Simulation summary

Within r²SCAN on r²SCAN+rVV10 geometries, a surface O atom (bonded to Si, and to Ru of the adsorbate; accepting an H bond from O; 0.5 Å below the adsorbate-free surface's top heavy atom) beside the adsorbed product of the step O-H* + Ru(EtCp)(dmpd) → O-Ru(EtCp)* + Hdmpd (dmpd = 2,4-dimethylpentadienyl) on (101)-oriented α-cristobalite SiO₂ with a single-silanol surface concentration of 4.9 × 10¹⁴ cm⁻² (coverage 0.61 per nm²) (remark: the product may have lower forms) is found to have a Bader charge of O (ground state) of -1.46 e and a Bader charge of O (with the core hole, counting its charge) of -0.85 e.